First-principles data

r2SCAN+rVV10 predicts that rhombohedral KNbO3 in R3m has an electron effective mass of 0.71 m₀.
BLYP gives cubic BN in F-43m (+1% biaxial strain in the (001) plane) an electron effective mass of 0.41 m₀.
r2SCAN predicts that scheelite WSrO$_4$ in I4$_1$/a has an electron effective mass of 3.17 m₀.
r2SCAN gives trigonal Mg$_2$CdN$_2$ in P-3m1 an electron effective mass of 0.13 m₀.